DFT results

RuO3* → RuO2* + O* on Ru(0001) precovered with 3.9 C/nm² (1.02 nm² cell) was studied in RPBE//rev-vdW-DF2 (remark: the layer rearranges into a higher form than its reference, and a lower one may exist; an adsorbed state may be short-lived; the search may have missed a lower arrangement of the layer; the top lies below the separated reactants or products), where its activation energy from the adsorbed reactant equals -0.06 eV.
Within r2SCAN+rVV10//rev-vdW-DF2, HCOOH* → COOH* + H* on Mo(110) already carrying 2.7 × 10¹⁴ CH2CHCH2/cm² (1.12 nm² cell) (remark: the same calculation in rev-vdW-DF2 missed its lab check on clean surfaces' barriers) is found to have an activation energy from the adsorbed reactant of 0.13 eV, an Ea of the reverse step, with the products adsorbed apart as the reference of 1.00 eV and a transition-state destabilisation relative to the clean surface, both energies referenced to the gas (positive = less stable) of 0.15 eV.
Within RPBE//rev-vdW-DF2, the reaction SiBr* → Br* + Si* on Mo/Si-terminated tetragonal MoSi2(110) is found to have an activation energy from the adsorbed reactant of 0.06 eV.
Within RPBE//rev-vdW-DF2, SiH2OCH(CH3)2(ads) → SiHOCH(CH3)2(ads) + H(ads) on Si-terminated C54-phase TiSi2(111) is found to have an activation energy from the adsorbed reactant of 0.44 eV.
Within r2SCAN+rVV10//rev-vdW-DF2, the reaction CH2CO* → CH2C* + O* on Si-terminated IrSi(011) (axes b < a < c) (remark: the same calculation in rev-vdW-DF2 missed its lab check) is found to have an activation energy from the adsorbed reactant of 1.56 eV and a transition-state energy relative to the gas-phase reactant of -0.90 eV.
Within r2SCAN+rVV10//rev-vdW-DF2, loss of one F atom from adsorbed SiH3F to the surface, forming SiH3* and F*, on Si-terminated Mo3Si(110) (remark: the same calculation in rev-vdW-DF2 missed its lab check) is found to have an activation energy from the adsorbed reactant of 0.55 eV and a transition-state energy relative to the gas-phase reactant of -1.17 eV.
Within r2SCAN+rVV10//rev-vdW-DF2, the reaction CH3NH2* → CH3* + NH2* on Al/Ni-terminated NiAl(110) (remark: the same calculation in rev-vdW-DF2 missed its lab check) is found to have an activation energy from the adsorbed reactant of 2.12 eV and a transition-state energy relative to the gas-phase reactant of 0.92 eV.
the decomposition of surface-bound CH3CH2CH2C to surface-bound CH3CH2CHC and hydrogen adatom on Rh(111) was studied in optB88-vdW//rev-vdW-DF2 (remark: the same calculation in rev-vdW-DF2 missed its lab check), where its activation energy from the adsorbed reactant equals 0.80 eV.